Ba2Ge3Si (space group Imm2); LDA (remark: doubtful: it includes the strain energy of another functional's geometry); ΔE_mix vs. P6/mmm BaSi2 and P6/mmm BaGe2: 11.69 meV/atom